First-principles data

With PBE, we obtain for alpha-cristobalite SiO₂ (P4₁2₁2) a lattice parameter a of 5.092 angstrom and a lattice constant c of 7.111 angstrom. Experiment gives it a = 4.97, c = 6.93 Å (low cristobalite).
Calculations on a germanium-on-aluminum substitution in B1 AlN (1 in 16) with optB86b-vdW (remark: doubtful: the moment doesn't fit the electron count, so bands are partly filled on this k-mesh) yield a total spin magnetic moment of the cell of 0.551 μ_B and a largest atomic spin magnetic moment of 0.191 μ_B.
With r2SCAN, we obtain for In substituting for Hg in HgZnS2 (P63mc) (1 in 8) a lattice parameter a of 3.975 angstrom, a lattice constant c of 13.35 angstrom, an average bond length at the dopant site (4 nearest neighbors) of 2.498 angstrom and a volume change per atom of 1.026 %.
With r2SCAN+D3(BJ), we obtain for a sheet of BiSbSeTe2 (Pm) (2 layers) (remark: doubtful) an ionization potential of 4.90 eV.